pyrochlore In2Si2O7, Te_In defect, 1 of 8 replaced | r2SCAN+rVV10 | substitution energy 5.7 eV
Be3HgZn2Te6 in No. 156, P_Te defect (next to 3 Be and 1 Zn), 1 of 18 replaced | MS1 (remark: doubtful: it includes the strain energy of another functional's geometry) | substitution energy 1.0 eV
SnHg3Se4 in I-42m, Cu substituting for Sn, 1 in 4 | BEEF-vdW | substitution energy -0.1 eV
Ir2CuZn5 in No. 139, Pd_Ir defect, 1 of 8 replaced | GGA-PBEsol | substitution energy -0.6 eV
Mg15Sb in No. 187, Ag_Mg defect (site 2 of 5), 1 of 45 replaced | optB88-vdW (remark: doubtful: it includes the strain energy of another functional's geometry) | substitution energy -0.4 eV
fergusonite YNbO4 in C2/c, V substituting for Y, 1 in 8 | r2SCAN+D3(BJ)-ATM | substitution energy 5.3 eV
Y2NbIr3 in No. 194, Ta_Nb defect, 1 of 6 replaced | HSE | substitution energy -0.3 eV
2H-SnS2 in No. 164, As_Sn defect, 1 of 9 replaced | HSE (remark: doubtful: it includes the strain energy of another functional's geometry) | substitution energy 2.1 eV
HfTiSe2Te2 in No. 156, I_Te defect (site 2 of 4), 1 of 12 replaced | rVV10 | substitution energy -0.6 eV
cubic CaSiO3 perovskite in No. 221, Hf_Ca defect, 1 of 8 replaced | rVV10 (remark: doubtful: it includes the strain energy of another functional's geometry) | substitution energy 6.3 eV
In5Ga3Sb8 in No. 1, Si_Ga defect (site 3 of 3), 1 of 6 replaced | GGA-PBEsol (remark: doubtful) | substitution energy 1.1 eV
Ba3Ta4O12 in No. 229, Nb_Ta defect, 1 of 8 replaced | r²SCAN | substitution energy 0.3 eV
In3Al5P8 in No. 160, Ni_Al defect (site 4 of 5), 1 of 20 replaced | r²SCAN | substitution energy 2.6 eV
Sc5GeS5 in No. 12, Cl_S defect (site 2 of 3), 1 of 20 replaced | BEEF-vdW (remark: doubtful: it includes the strain energy of another functional's geometry) | substitution energy 0.5 eV
rutile VO2 in No. 136, Ti_V defect, 1 of 8 replaced | optB88-vdW (remark: doubtful: it includes the strain energy of another functional's geometry) | substitution energy -1.9 eV
HfZrMoN3 in No. 187, Ta_Zr defect (site 1 of 2), 1 of 8 replaced | HSE (remark: doubtful: it includes the strain energy of another functional's geometry) | substitution energy 0.9 eV
Sr4N2HBr in No. 166, C_N defect, 1 of 8 replaced | r2SCAN+D4 (remark: doubtful: it includes the strain energy of another functional's geometry) | substitution energy 3.9 eV
InGaAs2 in No. 121, Ge_In defect (site 1 of 2), 1 of 8 replaced | PET-OMAD-S (machine-learned potential) | substitution energy 0.6 eV
BaAgAlH6 in No. 216, Ga_Al defect, 1 of 4 replaced | GGA-PBEsol (remark: doubtful) | substitution energy 0.6 eV
CdSnPAs in No. 24, Sb_As defect, 1 of 8 replaced | PET-OMat-S (machine-learned potential) | substitution energy 0.4 eV
B1 ScSe, Co_Sc defect, 1 of 16 replaced | r2SCAN+rVV10 (remark: doubtful) | substitution energy 1.9 eV
InGa3Al2As6 in No. 1, Si_As defect (site 6 of 6), 1 of 12 replaced | r²SCAN | substitution energy 2.1 eV
TiMo2Ge6 in No. 21, Si_Ge defect (next to 5 Ge, 2 Mo and 3 Ti), 1 of 24 replaced | r²SCAN | substitution energy -0.3 eV
akimotoite (MgSiO3) in R-3, Au substituting for Si, 1 in 8 | GGA-PBEsol (remark: doubtful: two programs disagree under PBEsol) | substitution energy 10.1 eV
TaNbMoP3 in No. 156, N_P defect (next to 3 Nb and 3 Ta), 1 of 12 replaced | PET-OMAD-S (machine-learned potential) | substitution energy 1.0 eV
Zr6RhSn in No. 200, Cu_Rh defect, 1 of 4 replaced | r2SCAN+SOC | substitution energy 1.2 eV
InAl5As5Sb in No. 6, Si_As defect (site 2 of 5), 1 of 20 replaced | MACE-MPA-0 (machine-learned potential) | substitution energy 1.4 eV
La5Ag4Al in P4/mmm, Si substituting for Al, 1 in 4 | HSE | substitution energy -0.3 eV
Ba2AuIn4Ge3 in No. 21, Bi_Ge defect (4-fold site), 1 of 9 replaced | optPBE-vdW (remark: doubtful: it includes the strain energy of another functional's geometry) | substitution energy 0.0 eV
AlAs in No. 136, Sb_As defect, 1 of 16 replaced | vdW-DF2 (remark: doubtful: it includes the strain energy of another functional's geometry) | substitution energy 0.8 eV
YRu2GeP in No. 107, Cu_Ru defect, 1 of 10 replaced | MACE-MPA-0 (machine-learned potential) | substitution energy 1.1 eV
SrCa2As2 in No. 164, Mg_Ca defect, 1 of 12 replaced | vdW-DF-cx (remark: doubtful: it includes the strain energy of another functional's geometry) | substitution energy 0.7 eV